Simulation summary

Compound  Symmetry  Method  Result
orthorhombic SrZnGe₂  Cmcm  r2SCAN  D_calc 5.61 g/cm³; E_hull (compound itself excluded from the hull) 20 meV atom⁻¹; cohesive energy 3.21 eV/atom; total DOS at the Fermi energy 0.26 per eV per atom
GaAl4Sb5  Imm2  r2SCAN+rVV10  D_calc 4.50 g/cm³; E_hull (compound itself excluded from the hull) 2 meV atom⁻¹; cohesive energy 3.42 eV/atom